Calculated properties

- (111) perovskite NiLiH₃ surface, a half layer of Ni termination above LiH₃: r2SCAN mean tensile surface stress (τ_11 + τ_22)/2 1.1 N/m